First-principles data

When the initial uptake of dicarbonyl(methylcyclopentadienyl)(nitrosyl)molybdenum with no inhibitor on bare Co(0001) as against amorphous SiO2 with 4.1 × 10¹⁴ OH/cm² (precursor gas at 10 Pa) is calculated with transition-state theory on optB88-vdW//r2SCAN+rVV10 (no better than guessing on published processes) (remark: r2SCAN+rVV10 missed its lab check on sticking probabilities; first steps on ideal surfaces, not a film's selectivity; one patch of a glass that a learned potential made; the slab has a lower form; this approach missed its lab check on selectivity; uptake on Co(0001) may be too high), the log10 of the uptake rate ratio of Co(0001) to SiO2 at 250 °C is 9.9 and the log10 of the uptake rate ratio of Co(0001) to SiO2 at 350 °C is 9.1.